crystal  case  functional  calculated minimum direct band gap [eV]
PbSb2Te4  nanosheet, two layers, parallel, Te over Te  HSEsol  0.991
InGaTe2  sheet, two layers, parallel, Te over Te  PBE+D3(BJ)  1.187
BiSbSe2Te  sheet, two layers, parallel, Se over Te  PBE0@PBE  1.483
PbBi2Te4  sheet  DFT-HSE06  1.670
PbI2  nanosheet, two layers, parallel, I over a deeper I  SCAN  2.773
InGaSeTe  nanosheet, two layers, parallel, Se over Te  r²SCAN+rVV10  1.590
CdI2  nanosheet, two layers, parallel, I over a deeper I  HSE06@PBE  3.405
CuI  nanosheet, two layers, parallel, I over I  HSE03  2.876
PtSe2  sheet, two layers, parallel, Se over Se  HSE06@PBE  1.534
HfSSe  nanosheet, two layers, parallel, S over S  DFT (LDA)  1.381
SnBiSbTe4  nanosheet  DFT-PBEsol  0.852
Sb2SeTe2  nanosheet  DFT-HSE06  1.244
HfS2  sheet  DFT (LDA)  1.894
PtSSe  nanosheet, two layers, turned 180°, Se over Se  DFT-PBE  1.144
BiSbSe3  nanosheet, two layers, parallel, Se over Sb  vdW-DF-C09  0.556
GaS  nanosheet, two layers, parallel, S over a hollow  PBE+D3  2.253